| Compound | Space group | System | Theory | Result |
|---|---|---|---|---|
| Ba2LaNbO6 | C2/m | -3% biaxial strain in the (100) plane, other dimensions held | PET-OMAD-S+D3(BJ) (machine-learned potential) | E<sub>strained</sub> − E<sub>unstrained</sub> 29.85 meV atom⁻¹; mean in-plane stress (negative in compression) -10.87 GPa |
| NaAgO<sub>2</sub> | C2/m | under +4.5% shear between [010] and [100] | PBEsol | E<sub>strained</sub> − E<sub>unstrained</sub> 1.347 meV atom⁻¹; shear stress τ 0.730 GPa |
| AlB5P6 | Cm | -0.8% uniaxial strain along [100] | PET-OMat-S (machine-learned potential) | E<sub>strained</sub> − E<sub>unstrained</sub> 0.711 meV atom⁻¹; uniaxial stress (tension positive) -2.141 GPa |
| ordered In<sub>0.4</sub>Al<sub>0.6</sub>P | Imm2 | (100) biaxial strain, ε = +2% | PBEsol | E<sub>strained</sub> − E<sub>unstrained</sub> 8.524 meV atom⁻¹; mean in-plane stress (negative in compression) 3.021 GPa |